Simulation summary

B3LYP-D4/C-PCM predicts that the H3PO4-assisted attack of water on SiF3-OZr(OH)3 (a cluster representing zirconium silicate) that breaks the Si–O bond in aqueous solution (3 added explicit waters, c(etchant) = 1 mol/L, along the associative path) (remark: this method missed its lab check; the metal has fewer neighbors than in many solids, so may react far more easily than its film; the metal may hold too few waters; forms with a further bridge, which can be much lower, were left out) has a Gibbs energy rise at 25 °C (between the two points that set ωB97M-V's barrier) of 62.3 kJ/mol.
r2SCAN+rVV10 gives the etch step (*Si)(*SiH)2SiH + H2O(g) + H2O(g) → (*SiH)2SiH(OH) + *SiH + H2O(g) (H2O breaking the Si-Si back bond, with a second H2O as the proton's relay) on (110) surface of silicon with every outermost atom terminated by a single hydrogen atom (1.25 nm² surface cell) (remark: the saddle covers only a later part of the step) a change in the cell's outward dipole (at the transition state, from the surface before the step) of 0.67 e Å.
ωB97X-D3(BJ) predicts that the reaction of Ga(CH3)F2 with HF to form GaF3 and CH4 in the gas phase has a Ga-F distance (new bond in the first product) of 1.73 Å, a Ga-F Mayer bond order (new bond in the first product) of 1.06, a Hirshfeld charge on the Ga in the first product of 0.83 e, a H-C distance (new bond in the second product) of 1.10 Å and a H-C Mayer bond order (new bond in the second product) of 1.00.
ωB97M-V/SMD//B3LYP-D4 predicts that the second transition state in the aqueous oxidation of the Si-Ge bond of SiH3-GeH3 (a cluster model of SiGe) by H2O2 with HF (3 further explicit waters, etchant at 1 mol/L, its parts already together, multistep oxidation; at this point: Ge-O forms, Si-Ge breaks, O-O breaks and 2 H transfers) has a Si-Ge Wiberg bond order (bond to the leaving group) of 0.75, an intrinsic atomic orbital charge on the central Si of 0.66 e and an intrinsic atomic orbital charge on the leaving Ge of 0.16 e.
RPBE ΔSCF on r2SCAN+rVV10 geometries predicts that a P atom (bonded to 3 O and C) of intact adsorbed BuPO3H2 on pristine Mo(110) (coverage 0.65 × 10¹⁴ cm⁻²) (remark: its lab check passed, but had no case like this) has a core-level P 2p3/2 binding energy (from the Fermi level, calibrated to one measured line) of 134.21 eV.
PBE0-D3(BJ) on r2SCAN+rVV10 geometries predicts that the reaction Ga-O + CH3OH → Ga-OCH3 + H-O of one molecule with one Ga-O bond in InGaZnO4 in the amorphous state (local environment of one typical 2.01 Å bond: 5 O around the attacked Ga, 2 Ga and 2 Zn around the departing O, with angles of 89°, 106° and 126° to the bond at the latter) (remark: a learned potential made the glass; the molecule falls apart with no barrier) has a computed gap of the cell at Γ (in the product) of 3.40 eV.
rev-vdW-DF2//r2SCAN+rVV10 gives the etch step (*CH2)(*O)2SiF + CH3F(g) → (*CH2)(*O)SiF2 + *OCH3 (CH3F breaking the Si-O back bond; CH2 in place of one of the site's O neighbours) on α-cristobalite SiO2(101) with 4.9 single silanols per nm² (1.63 nm² cell) (remark: r2SCAN+rVV10 missed its lab check on barriers; a lower path may exist) an activation barrier (from the adsorbed state) of 3.20 eV, a transition-state energy (relative to the separated reactants) of 2.80 eV and a reverse barrier of 1.87 eV.
rev-vdW-DF2//r2SCAN+rVV10 gives the etch step F2(g) → F (near the surface, with no covalent bond to it) + F (on 1 B) (F2 breaking its F-F bond) on monolayer h-BN (1.35 nm² surface cell) (remark: not checked against measurements) an energy of the same dissociation (from the separated reactants to its lowest product found, which may be bonded otherwise than in the equation) of -1.25 eV.
transition-state theory on HSE06//r2SCAN+rVV10 with r2SCAN+rVV10's prefactor predicts that one Ag adatom on adsorbate-free wurtzite ZnO(10-10) (remark: the same calculation in r2SCAN+rVV10 missed its lab check on barriers; only a scale, as the barrier is under 3 kT) has a rate per path of hopping in the easiest direction (250 °C) of 6.1e+10 s⁻¹ and a rate per path of hopping in the easiest direction (400 °C) of 1.1e+11 s⁻¹.
HSE06 predicts that a vacancy on the Si site near the interface of the HfO2/SiO2 layers on Si(110) (6.5 Å inside the Si from Si/SiO2 interface 1 (top (110) face of Si), site with 4 bonds to Si) (remark: one site in one model; this method missed its lab check) has an isotropic Si-29 hyperfine coupling of the atom with the most spin (charge state +1) of -218.0 MHz.
G0W0@ωB97X-D3(BJ)//ωB97X-D3(BJ) gives gaseous Fe(cod) (name: (1,5-cyclooctadiene)iron) (remark: not checked against measurements; spin-contaminated) a binding energy of occupied level 1 (counted from the highest, with levels of like energy grouped) of 5.8 eV, a binding energy of occupied level 2 (counted from the highest, with levels of like energy grouped) of 6.1 eV, a binding energy of occupied level 3 (counted from the highest, with levels of like energy grouped) of 6.8 eV, a binding energy of occupied level 4 (counted from the highest, with levels of like energy grouped) of 6.9 eV, a binding energy of occupied level 5 (counted from the highest, with levels of like energy grouped) of 7.8 eV and a binding energy of occupied level 6 (counted from the highest, with levels of like energy grouped) of 8.7 eV.
r2SCAN+rVV10 gives the reaction O-H* + AlCl3 → O-AlCl2* + HCl (first ligand exchange) on chlorinated α-Al2O3(0001), with 5.1 terminal Cl and 5.1 bridging OH per nm² (1.37 nm² cell) a zero-point correction to the activation barrier (from the adsorbed state) of -0.04 eV, a zero-point correction to the transition-state energy (relative to the separated reactants) of -0.01 eV, a zero-point correction to the adsorption energy before reaction of 0.03 eV and a zero-point correction to the reaction energy (from the separated reactants to the separated products) of -0.13 eV.
r²SCAN predicts that interstitial Ni at the As core of the Lomer edge dislocation in GaAs (F-43m) (Burgers vector 1/2⟨110⟩, line along ⟨110⟩, glide plane (001), core structure: 5/7 ring, one defect per 16.0 Å of line) (remark: this method missed its lab check in Si; the clean dislocation would itself be charged; the crystal between the cell's cores is strongly sheared) has a binding energy to the dislocation (positive if they attract, charge 0) of 0.64 eV.
r²SCAN predicts that an O atom (bonded to 4 Zn; 3.08 Å from the defect) at interstitial H (charge +1; as a hydroxyl; nearest metals Zn at 2.4 Å, Zn at 2.5 Å, In at 2.6 Å, In at 2.9 Å and Zn at 2.9 Å) in amorphous InZnO_x (In/Zn = 1/3) (remark: not checked against measurements; a learned potential made the glass; includes a lasting rearrangement of the glass; without the cell's charged background, about 0.2 eV higher per unit of positive charge; with the core hole its sign may differ) has an initial-state O 1s binding-energy shift (relative to its element's mean in the defect-free film) of -0.02 eV and an initial-state O 1s binding-energy shift (relative to the same atom without the defect) of 0.09 eV.
LDA on r2SCAN+rVV10 geometries predicts that a slab model of the orthorhombic Pca21 Hf0.5Zr0.5O2 (111) surface (free-standing, 6 cation layers) (polar axis c, Hf and Zr in alternate planes, with 1 × (OH⁻ added on the positive face and H⁺ added on the negative face), doped with 1 Sr for Hf and 1 O vacancy per 45 Å² cell, dopants in the outermost cation layer at the polarization's negative face) (remark: not checked against measurements; includes a lasting rearrangement of the host; sensitive to the arrangement of H) has a change on doping in the vacuum-level step (polarization's positive face minus polarization's negative face) of 0.76 eV.
HSE06 on r2SCAN geometries gives an In atom (neighbours O at 2.07, 2.09, 2.10, 2.11 and 2.33 Å; nearest metal Ga at 2.99 Å; 2.66 Å from the defect) at interstitial H (charge +1; as a hydroxyl; nearest metals Ga at 2.3 Å, In at 2.4 Å, Ga at 2.5 Å, In at 2.7 Å and Ga at 2.8 Å) in amorphous InGaO_x (In/Ga = 1/5) (remark: such values missed their lab check, which had only other elements; a learned potential made the glass) a quadrupole coupling C_Q of ¹¹⁵In of 231 MHz and a field-gradient asymmetry η of 0.32.
r2SCAN with a full core hole predicts that the mean spectrum of 8 random O atoms in non-crystalline In–Ga–Zn oxide with [In]:[Ga]:[Zn] = 1:2:1 (defect-free, melt-quenched sample 8, broadened by 1 eV, energy scale aligned to the experimental peak of ZnO) (remark: not checked against measurements; a learned potential made the glass) has a peak cross-section of the O K-edge absorption (the only peak) of 1.04 Mb.
harmonic transition-state theory on r2SCAN+rVV10//rev-vdW-DF2 gives the reaction Ru(acac)2(CO)2* → Ru(CH3C(O)CHC(CH2)O)(acac)(CO)2* + H* on Ru(10-15) precovered with 1.2 acac per nm² (1.69 nm² cell, acac: acetylacetonate) (remark: the same calculation in rev-vdW-DF2 missed its lab check on clean surfaces' barriers; any barrier to entering the layer is left out; may be too fast, as any rise to the separated fragments isn't counted) a log10 of the reaction probability per collision from the gas (300 °C, if the layer doesn't block it) of 0.0.
transition-state theory on r2SCAN+rVV10 gives the reaction Si-H + HCl → Si-Cl + H2 of one molecule with one Si-H bond in Si-rich hydrogenated amorphous silicon nitride (a-SiN:H, 13 at.% H, Si52N56H16 supercell) (representative Si–H bond (1.49 Å) at an Si with 1 H, 1 N and 2 Si neighbours, the leaving H having 1 Si neighbours) (remark: not checked against measurements; the glass is a bond-switching model; no tunnelling or back reaction) a log10 of the prefactor in s⁻¹ (including the zero-point term, 900 °C) of 12.7.
HSE06 predicts that a Fe_Zr center in m-ZrO2 (charge -2, spin 2, about C1 symmetry, nucleus: O with 2 Zr at 1.96 to 2.07 Å and 1 Fe at 2.09 Å, 2.09 Å from the atom with the most spin) has a principal ¹⁷O hyperfine value (smallest in size) of -8.41 MHz, a principal ¹⁷O hyperfine value (middle in size) of -9.24 MHz, a principal ¹⁷O hyperfine value (largest in size) of -14.0 MHz and a core-polarization part of the isotropic ¹⁷O hyperfine coupling of 0.95 MHz.
RPBE on r2SCAN geometries predicts that Ge migration by the interstitial mechanism in Ti2AlC (P63/mmc) (remark: not checked against measurements) has a migration barrier (within the (001) plane) of 0.16 eV, a upper bound on the migration barrier (in all three dimensions) of 7.12 eV and a solution energy at the highest saddle (against bulk Ge) of 0.52 eV.
one-shot HSE06 on r2SCAN+rVV10 orbitals and geometries predicts that an unsupported AlN(110) film (NaCl structure, Fm-3m, 10 cation layers) (2 adsorbed H2O per face in a 2×2 cell (46 Å²)) (remark: not checked against measurements; sensitive to the arrangement of H; the k-mesh can miss a band edge) has an ionisation energy (mean of both faces) of 4.48 eV, an electron affinity (mean of both faces) of 1.12 eV and a computed band gap (counting any surface states) of 3.4 eV.
PBE0-D3(BJ)//ωB97X-D3(BJ) gives the product complex for the gas-phase ligand-exchange reaction AlF3 + In(CH3)3 → Al(CH3)F2 + In(CH3)2F (spin-zero state) (remark: not checked against measurements) an enthalpy at 298 K relative to the separated reactants of -174.5 kJ/mol.
BEEF-vdW on rescaled rev-vdW-DF2 geometries predicts that atomic O on the Si-terminated hexagonal MoSi2(10-11) surface (O coverage 1.4 atoms/nm², lowest-energy site) (remark: the same calculation in rev-vdW-DF2 missed its lab check on pure metals) has an adsorption energy (O taken from gaseous H2O minus H2, negative if exothermic) of -1.01 eV.